Calculated properties

When the band of the Si-H stretch of SiH bonded to three Si (5 modes per cell) at the reacting site before the step Si-H* + Ir(acac)3 → Si-Ir(acac)2* + Hacac on Si(100)-(2×1):H with one H bonded to each Si of every dimer (1.2 nm² surface cell) is calculated with r²SCAN+rVV10 (remark: not checked against measurements), the infrared intensity (per cell, field normal to the surface) is 89 km/mol.
When the band of the wag of CH2 bonded to two C (mixed with the twist of CH2 bonded to two C; 4 modes per cell) at the reacting site after the step O-H* + Ir(EtCp)(cod) → O-Ir(cod)* + EtCpH (cod = 1,5-cyclooctadiene) on (101) surface of α-cristobalite SiO2 with 4.9 Q³ silanols/nm² (1.6 nm² surface cell) is calculated with PBEsol (remark: not checked against measurements; another conformer than in r2SCAN+rVV10; the product may have lower forms; rough, from few k-points), the infrared intensity (per cell, summed over both in-plane directions) is 11 km/mol.
When the band of the scissor of NH2 bonded to Si (3 modes per cell) at the reacting site before the step N-H* + RuCp2 → N-Ru(C5H5)* + CpH on β-Si3N4(0001) with 6.0 NH2 and 6.0 NH per nm² (1.5 nm² cell) is calculated with r²SCAN+rVV10 (remark: not checked against measurements), the infrared intensity (per cell, field normal to the surface) is 94 km/mol.
When the band of the in-plane vibration of H bonded to three Mo (mixed with the up-and-down vibration of H bonded to three Mo; the higher in wavenumber of 2 such; one mode per cell) at the reacting site before the step C5H5* + H* → CpH (earlier: CpH dissociates at a bond to H) on Mo(110) with no preadsorbed species (1.1 nm² surface cell) is calculated with PBEsol (remark: not checked against measurements), the infrared intensity (per cell, field normal to the surface) is 0.2 km/mol.
We ran PBEsol on the band of the scissor of SiH2 bonded to two O (mixed with the Si-O stretch of O bonded to Ga and Si; one mode per cell) at the reacting site after the step O-SiH3* + H2O → O-SiH2(OH)* + H2 (earlier: SiH3(NiPr2) binds at O-H and loses NiPr2 as HNiPr2) on amorphous InGaZnO4 with 6.9 OH per nm² (1.2 nm² cell) (remark: not checked against measurements; one small patch, and a learned potential made the glass; the product may have lower forms; rough, from few k-points) and found that its infrared intensity (per cell, summed over both in-plane directions) is 420 km/mol.
When the band of the antisymmetric deformation of CH3 bonded to N (the lower in wavenumber of 2 such; 2 modes per cell) at the reacting site before the step SiMe3* → SiMe2* + Me* (earlier: SiMe3(NMe2) dissociates at its bond to NMe2) on bare Ir(111) (1.0 nm² cell) is calculated with r²SCAN+rVV10 (remark: not checked against measurements), the infrared intensity (per cell, field normal to the surface) is 0.5 km/mol.
We ran r²SCAN+rVV10 on the band of the antisymmetric N-H stretch of NH2 bonded to two Ru (2 modes per cell) at the reacting site after the step N2H4 → NH2* + NH2* (N2H4 dissociates at its N-N bond) on bare Ru(0001) (1.0 nm² cell) (remark: not checked against measurements; the product may have lower forms) and found that its infrared intensity (per cell, field normal to the surface) is 0.0 km/mol.
We ran rev-vdW-DF2 on the band of the C-O stretch of CO bonded to Ru (the lower in wavenumber of 2 such; one mode per cell) at the reacting site after the step Ru(chd)(CO)3 → Ru(chd)(CO)2* + CO (chd = 1,3-cyclohexadiene) on OH-terminated α-Al2O3(0001) with 15.3 bridging OH nm⁻² (1.4 nm² surface cell) (remark: not checked against measurements; the product may have lower forms) and found that its infrared intensity (per cell, field normal to the surface) is 9.0 km/mol.
We ran PBEsol on the band of the Hf-O stretch of O bonded to Hf and Mo (mixed with the antisymmetric Hf-O stretch of O bonded to three Hf and Mo; the higher in wavenumber of 2 such; 2 modes per cell) at the reacting site after the step O-H* + O-MoO2Cl* → (O)2MoO2* + HCl (earlier: MoO2Cl2 binds at O-H and loses Cl as HCl) on hydroxylated monoclinic HfO2(-111), with 2.3 terminal OH and 2.3 bridging OH per nm² (1.3 nm² cell) (remark: not checked against measurements; other bonds also changed, which the equation doesn't show; the product may have lower forms; less sure, as it couples to atoms that were held) and found that its infrared intensity (per cell, field normal to the surface) is 17 km/mol.
We ran PBEsol on the band of the skeletal bend at N bonded to two C, Ge and Hf (mixed with the Ge-N stretch of N bonded to two C, Ge and Hf; skeletal bend at Hf bonded to two Ge and three N; the 2nd highest in wavenumber of 3 such; 3 modes per cell) at the reacting site after the step Hf(NEtMe)4 → Hf(NEtMe)3* + NEtMe* on clean (100) face of germanium with p(2×2)-ordered buckled dimers (1.3 nm² surface cell) (remark: not checked against measurements; another conformer than in r2SCAN+rVV10; the product may have lower forms; rough, from few k-points) and found that its infrared intensity (per cell, summed over both in-plane directions) is 250 km/mol.